First-principles data

Formula, Symmetry, System, Functional, Result
zircon-type BiVO4, -, "+2.25% biaxial strain in the (001) plane, other dimensions held", DFT-r2SCAN, minimum optical phonon frequency ω_min at the Γ point (imaginary modes negative) -43.47 1/cm
MgCd5S4Te2, P1, -, DFT-PBEsol, minimum optical phonon frequency ω_min at the Γ point (imaginary modes negative) 35.76 1/cm
Mg2SSe, "R-3m, no. 166", +0.5% biaxial strain in the (0001) plane, DFT-PBEsol, "minimum optical phonon frequency ω_min at the Γ point (imaginary modes negative) 134.0 1/cm; Tr(κL)/3 at 300 K 5.203 W/mK; lattice contribution to the thermal conductivity normal to the c axis at 300 K 5.088 W/mK; c-axis κ_lat at 300 K 5.432 W/mK; κl,avg (300 K, no isotope scattering) 5.346 W/mK"
LaBiO4, "C2/c, no. 15", -, SevenNet-l3i5 (machine-learned potential), minimum optical phonon frequency ω_min at the Γ point (imaginary modes negative) 85.30 1/cm
Cd4Hg2STe5, "P3m1, no. 156", +1% biaxial strain in the (0001) plane, Stillinger-Weber (force field), minimum optical phonon frequency ω_min at the Γ point (imaginary modes negative) 23.28 1/cm
LiYAuGa, F-43m, -, DFT-r2SCAN, minimum optical phonon frequency ω_min at the Γ point (imaginary modes negative) 80.41 1/cm
Ti2CSi MAX phase, -, +1.5% biaxial strain in the (0001) plane, DFT-r2SCAN, minimum optical phonon frequency ω_min at the Γ point (imaginary modes negative) 119.0 1/cm
Sn2Pb3Se6, "C2, no. 5", on the lattice of Sn2Ge3Se6, DFT-PBEsol, minimum optical phonon frequency ω_min at the Γ point (imaginary modes negative) 38.37 1/cm
NiCu2In4, "R-3m, no. 166", -, DFT-r2SCAN, minimum optical phonon frequency ω_min at the Γ point (imaginary modes negative) 75.09 1/cm
LuMoN3, Ama2, -, PET-OMat-S (machine-learned potential), minimum optical phonon frequency ω_min at the Γ point (imaginary modes negative) 68.74 1/cm
ZrTeS4, "P2/m, no. 10", +3.6% shear strain between [100] and [010], rVV10, minimum optical phonon frequency ω_min at the Γ point (imaginary modes negative) 39.38 1/cm
PbSnS3, "C2/m, no. 12", on the lattice of BaSnS3, DFT-r2SCAN, minimum optical phonon frequency ω_min at the Γ point (imaginary modes negative) -44.96 1/cm
CsLiCdTe2, "I-4m2, no. 119", -, PET-OMat-S (machine-learned potential), minimum optical phonon frequency ω_min at the Γ point (imaginary modes negative) 40.55 1/cm
Ge2SSe2Te, "P3m1, no. 156", -, rVV10, minimum optical phonon frequency ω_min at the Γ point (imaginary modes negative) 16.46 1/cm
ZrTi2TaN4, "P2/m, no. 10", -, SevenNet-0 (machine-learned potential), minimum optical phonon frequency ω_min at the Γ point (imaginary modes negative) -44.92 1/cm
FrCdCl3, "Pm-3m, no. 221", -, PET-MAD-S 1.6+D3(BJ) (machine-learned potential), minimum optical phonon frequency ω_min at the Γ point (imaginary modes negative) 48.99 1/cm
CaCrMnP2, "I-4m2, no. 119", +1.5% biaxial strain in the (100) plane, DFT-PBEsol, minimum optical phonon frequency ω_min at the Γ point (imaginary modes negative) 186.0 1/cm
Ga5As4Sb, Imm2, -, DFT-PBEsol, minimum optical phonon frequency ω_min at the Γ point (imaginary modes negative) 52.22 1/cm
CsRbTe2, Pmc21, -, DFT-PBEsol, minimum optical phonon frequency ω_min at the Γ point (imaginary modes negative) 21.27 1/cm
AgBS2, "C2/m, no. 12", on the lattice of AgBSe2, DFT-PBEsol, minimum optical phonon frequency ω_min at the Γ point (imaginary modes negative) 48.99 1/cm
BeCd2O3, Imm2, -, PET-OMat-S (machine-learned potential), minimum optical phonon frequency ω_min at the Γ point (imaginary modes negative) 70.79 1/cm
GaSb3Se3Te3, Pm, -, DFT (LDA), minimum optical phonon frequency ω_min at the Γ point (imaginary modes negative) 29.86 1/cm
delta-Al3Ni2, "P-3m1, no. 164", "-3% uniaxial strain along [11-20], other dimensions held", DFT-HSE06, minimum optical phonon frequency ω_min at the Γ point (imaginary modes negative) 212.1 1/cm
MgGeN2, "I-42d, no. 122", -, SevenNet-0 (machine-learned potential), minimum optical phonon frequency ω_min at the Γ point (imaginary modes negative) 233.3 1/cm
K2Cu2SeTe, "P-6m2, no. 187", -, DFT-r2SCAN, minimum optical phonon frequency ω_min at the Γ point (imaginary modes negative) 33.78 1/cm
Mg2AgAlSe4, "I-42m, no. 121", "+2.4% biaxial strain in the (001) plane, other dimensions held", DFT-PBEsol, minimum optical phonon frequency ω_min at the Γ point (imaginary modes negative) 48.23 1/cm; ⟨ε∞⟩ 5.852; zero-frequency electronic refractive index (directional average) 2.419; Δn (ne − no) -0.072
BaSr2NiO4, C2/c, at 5 GPa, DFT-r2SCAN, minimum optical phonon frequency ω_min at the Γ point (imaginary modes negative) -232.5 1/cm
YGdAl4, "F-43m, no. 216", -, PET-OMat-S (machine-learned potential), minimum optical phonon frequency ω_min at the Γ point (imaginary modes negative) 127.1 1/cm
Sc2CuZn3, "R-3m, no. 166", -, PET-OMat-S (machine-learned potential), minimum optical phonon frequency ω_min at the Γ point (imaginary modes negative) 86.59 1/cm
CsNa2Bi, "Pmmn, no. 59", -0.5% uniaxial strain along [010], DFT-r2SCAN, minimum optical phonon frequency ω_min at the Γ point (imaginary modes negative) 36.29 1/cm
Li5H4F, "R-3m, no. 166", -, DFT-PBEsol, minimum optical phonon frequency ω_min at the Γ point (imaginary modes negative) 140.5 1/cm
CaScSeS, "R3m, no. 160", -, DFT-PBEsol, minimum optical phonon frequency ω_min at the Γ point (imaginary modes negative) 176.2 1/cm